1. adsorbate-free Mo(110), band of the rock of CH2 bonded to C and Zn (one mode per cell) at the reacting site after the step ZnEt2 → ZnEt* + Et*, lateral cell size 1.1 nm²: r2SCAN+rVV10 (remark: the product may have lower forms) band composition (share of the assigned motion) 73 %
2. Q³ α-cristobalite SiO2(101) surface (4.9 SiOH nm⁻²), band of the symmetric Si-C stretch of CH3 bonded to Si (mixed with the symmetric Si-O stretch of O bonded to two Si; one mode per cell) at the reacting site before the step O-SiMe3* + Al2Me6 → O-Al2Me5* + SiMe4 (earlier: SiMe3(NMe2) binds at O-H and loses NMe2 as HNMe2), lateral cell size 1.6 nm²: r2SCAN+rVV10 (remark: less sure, as it couples to atoms that were held) band composition (share of the assigned motion) 71 %
3. otherwise H-terminated Si(110), band of the rock of SiH2 bonded to Cl and Ge (one mode per cell) at the reacting site after the step SiH2Cl2(g) → SiH2Cl* + Cl* (at two bonded surface atoms (bare Si and bare Ge)), lateral cell size 1.3 nm²: r2SCAN+rVV10 (remark: the product may have lower forms) band composition (share of the assigned motion) 80 %
4. HfO2(-111) (monoclinic, clean surface), band of the Hf-O stretch of O bonded to three Hf and Mo (mixed with the Mo-O stretch of O bonded to three Hf and Mo; one mode per cell) at the reacting site after the step MoCl5 → MoCl4* + Cl*, lateral cell size 1.3 nm²: r2SCAN+rVV10 (remark: the product may have lower forms; less sure, as it couples to atoms that were held) band composition (share of the assigned motion) 50 %